Calculations on Ag6SnBi (P-6m2) with DFT-r2SCAN yield a width of hyperbolic range of 0.00 eV and a mean interband ε2 from 800 to 2500 nm of 52. With DFT-r2SCAN, we obtain for SrLaNi8B2 (P6/mmm) a width of hyperbolic range of 0.00 eV and a mean interband ε2 from 800 to 2500 nm of 44. Calculations on AsBaGeIr2 (I4mm) with DFT-r2SCAN yield a width of hyperbolic range of 0.00 eV and a mean interband ε2 from 800 to 2500 nm of 9.7. Calculations on Au4CuGeZn2 (R-3m) with DFT-r2SCAN yield a width of hyperbolic range of 0.00 eV and a mean interband ε2 from 800 to 2500 nm of 42.